Simulation summary

Q: What does ωB97M-V//ωB97X-D3(BJ) give for gaseous Co(CO)2(NO)(CNMe) (name: dicarbonyl(methyl isocyanide)(nitrosyl)cobalt) (remark: spin-contaminated)?
A: The Co 3d character of the vertically ionized orbital is 41 %, the N 2p character of the vertically ionized orbital is 28 %, the O 2p character of the vertically ionized orbital is 21 % and the rms radius of the orbital vacated by ionization without geometry relaxation is 1.7 Å.